Simulation summary

Compound, Space group, Functional, Energy of formation [eV/atom]
orthorhombic Pd₂HfO₆, Pbcn, r²SCAN, -1.5